First-principles data

reaction Ru(acac)* + O* → Ru* + CH3C(O)2CHC(CH3)O* on Ru(0001), acac: acetylacetonate by harmonic transition-state theory on rev-vdW-DF2 (remark: this method missed its lab check on barriers; the saddle is only one stage's, and another may be higher; DFT didn't follow the whole path) -> log10 of the forward rate constant in s⁻¹ (200 °C, per site at unit coverages) -6.1, log10 of the forward rate constant in s⁻¹ (300 °C, per site at unit coverages) -3.1, log10 of the forward rate constant in s⁻¹ (400 °C, per site at unit coverages) -1.0, log10 of the backward rate constant in s⁻¹ (300 °C, per site at unit coverages) 7.0
decomposition of adsorbed CCHCHCC to adsorbed CHCHC and adsorbed C2 on the Mo(321) surface by harmonic transition-state theory on RPBE//rev-vdW-DF2 -> log10 of the forward rate constant in s⁻¹ (200 °C) 2.5, log10 of the forward rate constant in s⁻¹ (300 °C) 4.4, log10 of the forward rate constant in s⁻¹ (400 °C) 5.7, log10 of the backward rate constant in s⁻¹ (300 °C, per site at unit coverages) 0.4